DFT results

Mo9PtRuCu [P4mm] by r2SCAN (remark: doubtful: it includes the strain energy of another functional's geometry) → heat of formation 0.14 eV atom⁻¹
PtRu3SiGe3 [Pm] by PBE → electronic DOS in a window of about ±0.2 eV centered on the Fermi energy 0.483 states/eV per atom
Ga6TeSe2S3, atomically thin sheet by r2SCAN (remark: doubtful) → ionization potential (IP) 6.26 eV
CuZn3O4 [C2/m] by LDA → ⟨dNN⟩ (Cu site, 6-fold coordination) 2.139 Å